DFT results

| Crystal | Symmetry | Functional | Bulk modulus [GPa] |
|---|---|---|---|
| Ca3Ag2Al | Cmmm, #65 | PET-MAD-S 1.6 (machine-learned potential) | 42 |
| Mg2BN2I | C2/c, #15 | MACE-MPA-0 (machine-learned potential) | 57 |
| LaYPtRh | Amm2 | PET-MAD-S 1.6 (machine-learned potential) | 75 |
| AuCuGa2O4 | P-6m2 | PBEsol | 172 |
| CdY2ScC | P4/mmm | PBEsol | 84 |
| Mg4RhAg | P4/mmm | PET-OMAD-S (machine-learned potential) | 62 |
| CdIr2Sn2 | P-3m1, #164 | HISS | 161 |
| InGaSSe | R3m, #160 | MACE-MPA-0+D3(BJ) (machine-learned potential) | 37 |